DFT results

According to DFT (PBEsol), orthorhombic Sn₃SiO₈ (Immm) has a calculated widest gap near the Fermi level of 1.429 eV and a calculated gap between filled and empty levels of 1.429 eV.

According to RS-DDH, a tellurium atom occupying a boron lattice site (Te_B) in cubic AgBC₄N₄ (P4̄3m) (site fraction 1/4) (remark: doubtful) has a calculated widest gap near the Fermi level of 3.688 eV.